RaAg$_{2}$SiS$_{4}$ (P3$_{1}$21) was studied in HSE, where its formation enthalpy equals -1.02 eV atom⁻¹.